1. one-dimensional long-period superstructure PdCu3 in P4/mmm, +5.4% shear strain between [001] and [100]: MEAM (force field) strain energy 8.927 meV per atom, shear stress component 4.448 GPa
2. trigonal Ga₂Tl₂Se₃Te in P3m1, +1.2% axial strain in the [11-20] direction: PET-MAD-S 1.6+D3(BJ) (machine-learned potential) strain energy 0.662 meV per atom, uniaxial stress (tension positive) 0.625 GPa
3. orthorhombic Ni₅Co₅HfCa in Cmm2, under uniaxial strain of -3.6% in the [010] direction, other dimensions fixed: PET-OMat-S (machine-learned potential) strain energy 12.96 meV per atom, uniaxial stress (tension positive) -9.199 GPa
4. rhombohedral TaTiC₂ in R3m, (0001) in-plane biaxial strain of +1%: PET-MAD-S 1.6 (machine-learned potential) strain energy 2.933 meV per atom, direction-averaged in-plane stress σip (positive for tension) 3.360 GPa